Computed values

Q: What does binary-encounter-Bethe (BEB) theory on G0W0 levels//ωB97X-D3(BJ) give for gaseous WCl5(OEt) (name: pentachloro(ethoxo)tungsten) (remark: not checked against measurements)?
A: The electron-impact ionisation rate coefficient for Maxwellian electrons at kT = 2 eV is 5.8e-16 m³/s, the electron-impact ionisation rate coefficient for Maxwellian electrons at kT = 3 eV is 5.4e-15 m³/s, the electron-impact ionisation rate coefficient for Maxwellian electrons at kT = 5 eV is 3.9e-14 m³/s and the electron-impact ionisation rate coefficient for Maxwellian electrons at kT = 10 eV is 2.1e-13 m³/s.

Task: estimate the binary-encounter-Bethe (BEB) theory on G0W0 levels//ωB97X-D3(BJ) result for gaseous CoCl (name: cobalt monochloride) (remark: not checked against measurements).
Answer: electron-impact ionisation rate coefficient for Maxwellian electrons at kT = 2 eV 3.1e-16 m³/s, electron-impact ionisation rate coefficient for Maxwellian electrons at kT = 3 eV 2.2e-15 m³/s, electron-impact ionisation rate coefficient for Maxwellian electrons at kT = 5 eV 1.2e-14 m³/s and electron-impact ionisation rate coefficient for Maxwellian electrons at kT = 10 eV 5.5e-14 m³/s

Task: estimate the binary-encounter-Bethe (BEB) theory on G0W0 levels//ωB97X-D3(BJ) result for gaseous HfF4(thf) (name: tetrafluoro(tetrahydrofuran)hafnium) (remark: not checked against measurements).
Answer: electron-impact ionisation rate coefficient for Maxwellian electrons at kT = 2 eV 1.2e-16 m³/s, electron-impact ionisation rate coefficient for Maxwellian electrons at kT = 3 eV 1.6e-15 m³/s, electron-impact ionisation rate coefficient for Maxwellian electrons at kT = 5 eV 1.5e-14 m³/s and electron-impact ionisation rate coefficient for Maxwellian electrons at kT = 10 eV 1e-13 m³/s

Q: What does binary-encounter-Bethe (BEB) theory on G0W0 levels//ωB97X-D3(BJ) give for gaseous WOI (name: iodooxotungsten) (remark: not checked against measurements)?
A: The electron-impact ionisation rate coefficient for Maxwellian electrons at kT = 2 eV is 6e-16 m³/s, the electron-impact ionisation rate coefficient for Maxwellian electrons at kT = 3 eV is 4.3e-15 m³/s, the electron-impact ionisation rate coefficient for Maxwellian electrons at kT = 5 eV is 2.4e-14 m³/s and the electron-impact ionisation rate coefficient for Maxwellian electrons at kT = 10 eV is 1e-13 m³/s.

Task: estimate the binary-encounter-Bethe (BEB) theory on G0W0 levels//ωB97X-D3(BJ) result for gaseous RhO (name: rhodium monoxide) (remark: not checked against measurements).
Answer: electron-impact ionisation rate coefficient for Maxwellian electrons at kT = 2 eV 4.7e-16 m³/s, electron-impact ionisation rate coefficient for Maxwellian electrons at kT = 3 eV 3.1e-15 m³/s, electron-impact ionisation rate coefficient for Maxwellian electrons at kT = 5 eV 1.6e-14 m³/s and electron-impact ionisation rate coefficient for Maxwellian electrons at kT = 10 eV 6.9e-14 m³/s

Task: estimate the binary-encounter-Bethe (BEB) theory on G0W0 levels//ωB97X-D3(BJ) result for gaseous PCl2(NiPr2) (name: dichloro(diisopropylamino)phosphine) (remark: not checked against measurements).
Answer: electron-impact ionisation rate coefficient for Maxwellian electrons at kT = 2 eV 6.7e-16 m³/s, electron-impact ionisation rate coefficient for Maxwellian electrons at kT = 3 eV 5.7e-15 m³/s, electron-impact ionisation rate coefficient for Maxwellian electrons at kT = 5 eV 3.9e-14 m³/s and electron-impact ionisation rate coefficient for Maxwellian electrons at kT = 10 eV 2.1e-13 m³/s

Task: estimate the binary-encounter-Bethe (BEB) theory on G0W0 levels//ωB97X-D3(BJ) result for gaseous V(NMe2)4 (name: tetrakis(dimethylamido)vanadium) (remark: not checked against measurements).
Answer: electron-impact ionisation rate coefficient for Maxwellian electrons at kT = 2 eV 1.9e-15 m³/s, electron-impact ionisation rate coefficient for Maxwellian electrons at kT = 3 eV 1.1e-14 m³/s, electron-impact ionisation rate coefficient for Maxwellian electrons at kT = 5 eV 6.3e-14 m³/s and electron-impact ionisation rate coefficient for Maxwellian electrons at kT = 10 eV 3e-13 m³/s

Q: What does binary-encounter-Bethe (BEB) theory on G0W0 levels//ωB97X-D3(BJ) give for gaseous Ti(tBu)(OMe)3 (name: (tert-butyl)trimethoxotitanium) (remark: not checked against measurements)?
A: The electron-impact ionisation rate coefficient for Maxwellian electrons at kT = 2 eV is 8.1e-16 m³/s, the electron-impact ionisation rate coefficient for Maxwellian electrons at kT = 3 eV is 6.3e-15 m³/s, the electron-impact ionisation rate coefficient for Maxwellian electrons at kT = 5 eV is 4e-14 m³/s and the electron-impact ionisation rate coefficient for Maxwellian electrons at kT = 10 eV is 2.1e-13 m³/s.

Task: estimate the binary-encounter-Bethe (BEB) theory on G0W0 levels//ωB97X-D3(BJ) result for gaseous SiCl2(OSiMe3) (name: dichloro(trimethylsiloxo)silicon) (remark: not checked against measurements).
Answer: electron-impact ionisation rate coefficient for Maxwellian electrons at kT = 2 eV 4.5e-16 m³/s, electron-impact ionisation rate coefficient for Maxwellian electrons at kT = 3 eV 4.2e-15 m³/s, electron-impact ionisation rate coefficient for Maxwellian electrons at kT = 5 eV 3e-14 m³/s and electron-impact ionisation rate coefficient for Maxwellian electrons at kT = 10 eV 1.6e-13 m³/s

Q: What does binary-encounter-Bethe (BEB) theory on G0W0 levels//ωB97X-D3(BJ) give for gaseous SiCl(OH)3 (name: chlorotrihydroxysilane) (remark: not checked against measurements)?
A: The electron-impact ionisation rate coefficient for Maxwellian electrons at kT = 2 eV is 1.1e-16 m³/s, the electron-impact ionisation rate coefficient for Maxwellian electrons at kT = 3 eV is 1.3e-15 m³/s, the electron-impact ionisation rate coefficient for Maxwellian electrons at kT = 5 eV is 1.1e-14 m³/s and the electron-impact ionisation rate coefficient for Maxwellian electrons at kT = 10 eV is 6.7e-14 m³/s.

Task: estimate the binary-encounter-Bethe (BEB) theory on G0W0 levels//ωB97X-D3(BJ) result for gaseous RuFCl2 (name: dichlorofluororuthenium) (remark: not checked against measurements).
Answer: electron-impact ionisation rate coefficient for Maxwellian electrons at kT = 2 eV 2.3e-16 m³/s, electron-impact ionisation rate coefficient for Maxwellian electrons at kT = 3 eV 2.2e-15 m³/s, electron-impact ionisation rate coefficient for Maxwellian electrons at kT = 5 eV 1.6e-14 m³/s and electron-impact ionisation rate coefficient for Maxwellian electrons at kT = 10 eV 8.5e-14 m³/s

Task: estimate the binary-encounter-Bethe (BEB) theory on G0W0 levels//ωB97X-D3(BJ) result for gaseous Si(CH2Ph)(OMe)3 (name: (benzyl)trimethoxysilane) (remark: not checked against measurements).
Answer: electron-impact ionisation rate coefficient for Maxwellian electrons at kT = 2 eV 8.8e-16 m³/s, electron-impact ionisation rate coefficient for Maxwellian electrons at kT = 3 eV 6.8e-15 m³/s, electron-impact ionisation rate coefficient for Maxwellian electrons at kT = 5 eV 4.3e-14 m³/s and electron-impact ionisation rate coefficient for Maxwellian electrons at kT = 10 eV 2.3e-13 m³/s

Q: What does binary-encounter-Bethe (BEB) theory on G0W0 levels//ωB97X-D3(BJ) give for gaseous NbBr (name: niobium monobromide) (remark: not checked against measurements)?
A: The electron-impact ionisation rate coefficient for Maxwellian electrons at kT = 2 eV is 1.5e-15 m³/s, the electron-impact ionisation rate coefficient for Maxwellian electrons at kT = 3 eV is 7.6e-15 m³/s, the electron-impact ionisation rate coefficient for Maxwellian electrons at kT = 5 eV is 3.3e-14 m³/s and the electron-impact ionisation rate coefficient for Maxwellian electrons at kT = 10 eV is 1.2e-13 m³/s.

Q: What does binary-encounter-Bethe (BEB) theory on G0W0 levels//ωB97X-D3(BJ) give for gaseous SiCl2(OiPr) (name: dichloro(isopropoxo)silicon) (remark: not checked against measurements)?
A: The electron-impact ionisation rate coefficient for Maxwellian electrons at kT = 2 eV is 3.8e-16 m³/s, the electron-impact ionisation rate coefficient for Maxwellian electrons at kT = 3 eV is 3.4e-15 m³/s, the electron-impact ionisation rate coefficient for Maxwellian electrons at kT = 5 eV is 2.4e-14 m³/s and the electron-impact ionisation rate coefficient for Maxwellian electrons at kT = 10 eV is 1.3e-13 m³/s.

Task: estimate the binary-encounter-Bethe (BEB) theory on G0W0 levels//ωB97X-D3(BJ) result for gaseous ZnCl(NEtMe) (name: chloro(ethylmethylamido)zinc) (remark: not checked against measurements).
Answer: electron-impact ionisation rate coefficient for Maxwellian electrons at kT = 2 eV 4.9e-16 m³/s, electron-impact ionisation rate coefficient for Maxwellian electrons at kT = 3 eV 3.6e-15 m³/s, electron-impact ionisation rate coefficient for Maxwellian electrons at kT = 5 eV 2.3e-14 m³/s and electron-impact ionisation rate coefficient for Maxwellian electrons at kT = 10 eV 1.2e-13 m³/s

Task: estimate the binary-encounter-Bethe (BEB) theory on G0W0 levels//ωB97X-D3(BJ) result for gaseous Ge(NMe2)3 (name: tris(dimethylamido)germanium) (remark: not checked against measurements).
Answer: electron-impact ionisation rate coefficient for Maxwellian electrons at kT = 2 eV 1.5e-15 m³/s, electron-impact ionisation rate coefficient for Maxwellian electrons at kT = 3 eV 9e-15 m³/s, electron-impact ionisation rate coefficient for Maxwellian electrons at kT = 5 eV 4.8e-14 m³/s and electron-impact ionisation rate coefficient for Maxwellian electrons at kT = 10 eV 2.3e-13 m³/s

Q: What does binary-encounter-Bethe (BEB) theory on G0W0 levels//ωB97X-D3(BJ) give for gaseous BClBr2 (name: dibromochloroborane) (remark: not checked against measurements)?
A: The electron-impact ionisation rate coefficient for Maxwellian electrons at kT = 2 eV is 3e-16 m³/s, the electron-impact ionisation rate coefficient for Maxwellian electrons at kT = 3 eV is 2.8e-15 m³/s, the electron-impact ionisation rate coefficient for Maxwellian electrons at kT = 5 eV is 1.9e-14 m³/s and the electron-impact ionisation rate coefficient for Maxwellian electrons at kT = 10 eV is 9.9e-14 m³/s.

Task: estimate the binary-encounter-Bethe (BEB) theory on Hartree-Fock orbitals with an ωB97M-V threshold result for gaseous MgH(OEt) (name: ethoxohydridomagnesium) (remark: not checked against measurements).
Answer: electron-impact ionisation rate coefficient for Maxwellian electrons at kT = 2 eV 2.8e-16 m³/s, electron-impact ionisation rate coefficient for Maxwellian electrons at kT = 3 eV 2.3e-15 m³/s, electron-impact ionisation rate coefficient for Maxwellian electrons at kT = 5 eV 1.4e-14 m³/s and electron-impact ionisation rate coefficient for Maxwellian electrons at kT = 10 eV 7.3e-14 m³/s

Task: estimate the binary-encounter-Bethe (BEB) theory on G0W0 levels//ωB97X-D3(BJ) result for gaseous SiF(NMe2)2 (name: bis(dimethylamido)fluorosilicon) (remark: not checked against measurements).
Answer: electron-impact ionisation rate coefficient for Maxwellian electrons at kT = 2 eV 7.1e-16 m³/s, electron-impact ionisation rate coefficient for Maxwellian electrons at kT = 3 eV 4.7e-15 m³/s, electron-impact ionisation rate coefficient for Maxwellian electrons at kT = 5 eV 2.8e-14 m³/s and electron-impact ionisation rate coefficient for Maxwellian electrons at kT = 10 eV 1.4e-13 m³/s

Q: What does binary-encounter-Bethe (BEB) theory on G0W0 levels//ωB97X-D3(BJ) give for gaseous FeH2(CO) (name: carbonyldihydridoiron) (remark: not checked against measurements; a ground state's spin is unsure)?
A: The electron-impact ionisation rate coefficient for Maxwellian electrons at kT = 2 eV is 2.7e-16 m³/s, the electron-impact ionisation rate coefficient for Maxwellian electrons at kT = 3 eV is 1.9e-15 m³/s, the electron-impact ionisation rate coefficient for Maxwellian electrons at kT = 5 eV is 1.1e-14 m³/s and the electron-impact ionisation rate coefficient for Maxwellian electrons at kT = 10 eV is 5.3e-14 m³/s.